Computed values

TASK on r²SCAN geometries run on Cd-substituted BAs (F-43m, B-site dopant fraction 3.12%, dopant concentration 1.1×10²¹ cm⁻³), neutral dopants in a periodic supercell, undoped r2SCAN lattice parameters, without SOC (remark: not checked against measurements) finished: VBM position above EF in the charged, jellium-compensated undoped cell with the same hole count = 0.440 eV
r²SCAN + T-matrix run on wurtzite ZnO [P63mc], As on Zn's site, charge +1 (remark: not checked against measurements; the defect's scattering is probably a little low; a charged defect's resonance can depend on the cell's size) finished: lowest phonon scattering resonance frequency (sharp or broad) from phase-shift analysis = 2.0 THz
harmonic transition-state theory on rev-vdW-DF2 run on O3* → O2* + O* on Ir(111) precovered with 7.8 CO/nm², cell cross-section 1.03 nm^2 (remark: this method missed its lab check on clean surfaces' barriers; the layer rearranges into a higher form than its reference, and a lower one may exist; no saddle, as the path falls straight to the products) finished: base-10 logarithm of the per-site reverse rate constant in s⁻¹ at 300 °C and unit coverages = -4.4, decadic logarithm of the reactive sticking coefficient at 300 °C in the absence of blocking by the layer = 0.0
rev-vdW-DF2 run on solid Ga(C8H13O3)3 (C8H13O3 has SMILES CC([O-])=CC(=O)OC(C)(C)C), hypothetical molecular crystal built by substitution into the Al analogue's structure, P21/c, 4 f.u. per primitive cell (remark: this method missed its lab check on differences between like compounds; this functional's sublimation energies depend on the pseudopotentials) finished: sublimation energy excluding zero-point and thermal contributions = 162.0 kJ/mol, estimated sublimation enthalpy ΔH_sub at 298 K (static ΔE_sub − 2RT) = 157.0 kJ/mol, negative of the intermolecular lattice energy = 174.4 kJ/mol, conformational energy change from the in-crystal to the relaxed gas-phase geometry = -12.4 kJ/mol
r²SCAN + T-matrix and Boltzmann transport run on beta-gallium oxide, K substitutional on Ga, 1×10²⁰ defects per cm³ on octahedral gallium sites, each of charge -2, ignoring scattering by free electrons and holes (remark: this method missed its lab check on dopants that give free carriers; the longest shear waves are probably too slow) finished: average defect scattering rate of 1 THz phonons from mass contrast alone = 0.015 ns⁻¹
HSE run on orthorhombic silicon carbodiimide nitride [Aea2, orthorhombic], Bi substitutional on Si (remark: spin-orbit coupling matters here, and is left out; a charge may not be stable; the carriers may be the host's own; the host's gap may be too narrow; this method missed its lab check) finished: E(−2/−3) - E_VBM = 5.71 eV, E_CBM - E(−2/−3) = 0.07 eV
RPBE//rev-vdW-DF2 run on reaction H2* → 2 H* on Al-terminated Al3Ti(110) precovered with 11.4 Cl per nm², cell cross-section 1.4 nm^2 (remark: not checked against measurements; the surface itself rearranges; an adsorbed state may be short-lived; the layer rearranges into a lower form than its reference; the layer has a lower arrangement that the search missed; may include a further rebuilding of the surface) finished: surface reaction energy ΔE, each adsorbate in its own cell = -0.26 eV
r²SCAN on HSE06 geometries run on bixbyite indium oxide [Ia-3, cubic], N substitutional on O, charge +2, spin 1/2, about C1 symmetry, nucleus: In with 5 O at 2.09 to 2.21 Å and 1 N at 2.32 Å, 2.32 Å from the atom with the most spin finished: indium-115 quadrupole coupling constant eQV_zz/h = 261 MHz, integrated spin magnetization in the atom's Voronoi volume = 0.011 electrons
HSE06 ΔSCF on r²SCAN+rVV10 geometries run on am-HfO2 with a surface OH concentration of 6.7 per nm², N atom (in C12H33HfN4; bonded to H, 2 C and Hf) of reacted Hf(NEtMe)4 (turned into C12H33HfN4 (with H from the slab, on O)), adsorption density 0.42 nm⁻² (remark: not checked against measurements; one small patch, and a learned potential made the glass; other products may be lower) finished: N 1s binding energy shift vs. N bound to 2 C and Hf in gaseous TEMAH = 1.26 eV
r²SCAN with HSE06 band edges run on fluorite calcium fluoride, K in an interstitial position (remark: a lower state may be missing; a further charge may be stable) finished: maximum stable charge state, q_max = 1 e, minimum stable charge state = 0.00 e
harmonic transition-state theory on RPBE//rev-vdW-DF2 run on bond scission in Ta(CH3O)5(NH)* to give Ta(CH3O)5* and NH* on the N-terminated ε-TaN(10-11) slab (remark: a much lower path may exist) finished: base-10 logarithm of the forward reaction rate constant in s⁻¹ at 200 °C = -4.8, base-10 logarithm of the forward reaction rate constant in s⁻¹ at 300 °C = -1.5, base-10 logarithm of the forward reaction rate constant in s⁻¹ at 400 °C = 0.8, base-10 logarithm of the per-site reverse rate constant in s⁻¹ at 300 °C and unit coverages = -12.4
transition-state theory with Eckart tunneling on PW6B95-D3(BJ)//ωB97X-D3(BJ) run on gas-phase ligand exchange MoO2(acac)2 + SiH3N(CH3)2 → MoO2(N(CH3)2)(acac) + SiH3OC(CH3)(CHC(CH3)(O)), acac: acetylacetonate (remark: not checked against measurements) finished: log10(k∞/cm³ molecule⁻¹ s⁻¹) at 100 °C = -27.7, log10(k∞/cm³ molecule⁻¹ s⁻¹) at 200 °C = -25.5, log10(k∞/cm³ molecule⁻¹ s⁻¹) at 300 °C = -24.1, log10(k∞/cm³ molecule⁻¹ s⁻¹) at 400 °C = -23.1